willemite-II Si₃N₄ / DFT (PBEsol) / static relative permittivity 9.5; vs lab value: Si3N4 (amorphous): static permittivity 7.5
BaTiO3 (Amm2), +1.5% uniaxial strain along [001] / DFT (PBEsol) / static relative permittivity 112.0; vs lab value: unstrained BaTiO3 (orthorhombic, Amm2): static permittivity 800 (213 to 268 K, approximate, below 1e8 Hz)
Al1 Ga1 In2 O6 (P-6m2, hexagonal), biaxially strained by +2% in the (11-20) plane, cell otherwise fixed / DFT (PBEsol) / static relative permittivity 12.6
La1 Rb1 S2 (R-3m, rhombohedral) / DFT (PBEsol) / static relative permittivity 12.6
Al5 As2 P3 (I-4m2, tetragonal), (110) in-plane biaxial strain of -2.25% / r2SCAN meta-GGA / static relative permittivity 9.7
CdCl2 (R-3m), +4.5% biaxial strain in the (0001) plane, other dimensions held / PBE+D3(BJ) / static relative permittivity 7.6
zinc-blende BeSe (F-43m) / DFT (PBEsol) / static relative permittivity 7.7
tetragonal perovskite PbTiO₃, (100) in-plane biaxial strain of +3.6% / DFT (PBEsol) (remark: doubtful) / static relative permittivity 156.3; vs lab value: unstrained PbTiO3 (P4mm): static permittivity 200 (ceramic, approximate)
K5 Rb1 S6 (Amm2, orthorhombic), (100) in-plane biaxial strain of -4.5% / DFT (PBE) / static relative permittivity 5.6
Al1 Cl3 (C2/m, monoclinic), biaxially strained by -2.25% in the (001) plane, cell otherwise fixed / PBE+D3(BJ) / static relative permittivity 5.6
Mo2 Se3 Te1 (P3m1, trigonal), (0001) in-plane biaxial strain of +1% / PBE+D3(BJ) (remark: doubtful) / static relative permittivity 16.4
Al1 N2 Y1 (P3m1, trigonal) / DFT (PBEsol) / static relative permittivity 12.4
CdZn2SSe2 (P3m1) / DFT (PBEsol) (remark: doubtful) / static relative permittivity 10.3
SnSi3O8 (Immm) / DFT (PBEsol) / static relative permittivity 26.4
Cl1 Cs1 F1 H1 (Ima2, orthorhombic), (010) in-plane biaxial strain of -1.5% / DFT (PBEsol) / static relative permittivity 6.3
La1 Nb1 O8 Si2 (I-4m2, tetragonal) / DFT (PBE) / static relative permittivity 20.3
Al2 Ga1 In1 N4 (Cm, monoclinic), uniaxial strain ε = -2.4% along [010] / DFT (PBEsol) / static relative permittivity 10.0
Br1 Li1 Ni1 O6 (P312, trigonal) / DFT (PBE) (remark: doubtful) / static relative permittivity 15.4
rock-salt CaSe (Fm-3m) / DFT (PBE) / static relative permittivity 12.6; vs lab value: static permittivity 7.8
C4 Si3 Ti1 (P3m1, trigonal) / DFT-LDA (remark: doubtful) / static relative permittivity 16.1
Al1 In1 O3 (P6₃/mmc, hexagonal) / DFT (PBEsol) / static relative permittivity 10.3
Cu1 Li1 S1 (P6₃/mmc, hexagonal) / r2SCAN meta-GGA / static relative permittivity 37.5
Ba1 Fe1 H6 Sr1 (F-43m, cubic) / DFT (PBEsol) (remark: doubtful) / static relative permittivity 11.8
N2 Si1 Zn1 (R3m, rhombohedral) / DFT (PBEsol) (remark: doubtful) / static relative permittivity 10.9